First-principles data

the study of a defect (r2SCAN, against HSE06's band edges) gives the nickel self-interstitial in NiSi64 in R-3m an E_f(defect) at EF = (EV + EC)/2 for the most favorable chemical potentials of 1.49 eV and a midgap interstitial formation energy E_form relative to the elemental phase of 0.44 eV.
the study of a defect (r2SCAN, against HSE06's band edges) gives lead replacing beryllium in zincblende BeS an E_f(defect) at EF = (EV + EC)/2 for the most favorable chemical potentials of 3.77 eV.
the study of a defect (r2SCAN+rVV10, against HSE06's band edges, with one trapped carrier's self-interaction removed) gives K on Cd's site in Mg2CdSeS2 in Cmc21 an E_f(defect) at EF = (EV + EC)/2 for the most favorable chemical potentials of 1.35 eV.
the study of a defect (r2SCAN, against HSE06's band edges) gives aluminum at an interstitial site in ordered Sc0.25Ga0.75N in Cm an E_f(defect) at EF = (EV + EC)/2 for the most favorable chemical potentials of 3.01 eV and a midgap interstitial formation energy E_form relative to the elemental phase of 1.06 eV.